Calculated properties

Q: What does DFT-PBE give for a (101)-oriented L10 FePt surface (space group P4/mmm) (thickness t = 13.1 Å)?
A: The electron work function is 4.9 eV.